GGA-PBEsol predicts that the (100) LaSe2 surface (#71) (thickness t = 8.6 Å) has a surface formation energy of 0.68 J m-2.
PET-MAD-S 1.6 (machine-learned potential) predicts that Pb4MgS4Se (#44) has a formation energy per atom of -0.85 eV per atom.
PET-OMat-S (machine-learned potential) gives a neutral Pd vacancy (next to 8 Pd and 4 Zr) in ZrPd6Ga (P4/mmm) (32-atom cell, from the pure elements) a ΔE_f of 1.92 eV.
r2SCAN meta-GGA gives Cu substituting for Co in IrCoZn (I4mm) (1 in 9) an electronic density of states near the Fermi level (within about 0.4 eV) of 0.738 states/eV per atom, a spin polarization near the Fermi level of -25.10 %, a M_tot per cell of 19.16 μ_B and a largest on-site spin moment of 1.820 μ_B.